Simulation summary

With r²SCAN, we obtain for monoclinic SrCoSb2S5 (P21/c) a volume of 24.8 Å³ per atom.
Calculations on trigonal C3Sb5As (P-3) with r²SCAN+rVV10 yield a volume of 22.6 Å³ per atom.